Calculated properties

## bare (100) face of MgO, surface Mg atom (bonded to 5 O, and to Cl of the adsorbate; 0.2 Å above the adsorbate-free surface's top heavy atom) beside reacted HCl (split into Cl (on Mg) and H (on O)), θ = 0.71 nm⁻²
HSE06 ΔSCF on r2SCAN+rVV10 geometries results
remark: its lab check passed, but had no case like this; other products may be lower
XPS chemical shift of Mg 2p3/2 from the substrate component: 0.75 eV